Calculations on the etch step (*O)3Si(CH3) + H2O(g) → (*O)2Si(CH3)(OH) + *OH (H2O breaking the Si-O back bond) on amorphous SiO2 slab with 4.1 Si-bound CH3 groups per nm² of surface (at the Si atom initially coordinated to three O at 1.61, 1.64 and 1.66 Å and one C at 1.84 Å, breaking the 1.66 Å bond, 1.45 nm² supercell) with HSE06-D3(BJ)//r2SCAN+rVV10 (remark: r2SCAN+rVV10 missed its lab check on barriers; may include the release of crowding strain; one patch of a glass that a learned potential made; one site of one small amorphous model) yield an intrinsic activation barrier (referenced to the adsorbed reactants) of 1.65 eV, a transition-state energy minus the sum of the isolated reactant energies of 1.25 eV and a ΔE‡_rev of 2.31 eV.
Calculations on the reaction Si-H* + Ru(C6H6)(chd) → Si-Ru(chd)(C6H6·H)* (Ru(C6H6)(chd) = (benzene)(1,3-cyclohexadiene)ruthenium) on Si(100)-2×1:H, with a single H on every dimer atom (simulation cell cross-section 1.18 nm²) with rev-vdW-DF2//r2SCAN+rVV10 (remark: r2SCAN+rVV10 missed its lab check on barriers; a higher saddle may lie on the way; a lower path may exist; an unconfirmed saddle) yield a ΔE‡ (from the adsorbed state) of 0.86 eV and a transition-state level, with the zero of energy at the separated reactants of 0.31 eV.